| crystal | system | functional | remark | isotropic hyperfine parameter a(⁶⁹Ga) [MHz] | ⁶⁹Ga anisotropic hyperfine parameter b (A∥ = a + 2b) [MHz] |
|---|---|---|---|---|---|
| wurtzite gallium(III) nitride | pair made of a Ge atom occupying a Ga lattice site and a Mn atom occupying a Ga lattice site, charge 0, spin 5/2, about C1 symmetry, nucleus: Ga with 4 N at 1.91 to 1.96 Å, 3.17 Å from the atom with the most spin | r²SCAN on HSE06 geometries | the isotropic part lacks core polarization; in a test radical the isotropic part was over 25% off the all-electron value | 10.6 | 0.59 |
| monoclinic gallia | pair made of an In atom occupying a Ga lattice site and a Zn atom occupying a Ga lattice site, charge 0, spin 1/2, on the Ga site with 4 O at a mean 1.84 Å and the Ga site with 6 O at a mean 2.00 Å, about Cs symmetry, nucleus: Ga with 4 O at 1.83 to 1.87 Å, 4.44 Å from the atom with the most spin, mean of 2 alike | r²SCAN on HSE06 geometries | the isotropic part lacks core polarization; in a test radical the isotropic part was over 25% off the all-electron value | -6.23 | 0.68 |